an O vacancy with added 2 H near the interface of amorphous Al2O3 on amorphous SiO2, 2.1 Å into the amorphous Al2O3 from interface 1
functional: DFT (r2SCAN)
remark: one site in one model; the same calculation in HSE06 missed its lab check
ε(+2/0) − E_VBM, a-Al2O3: 2.27 eV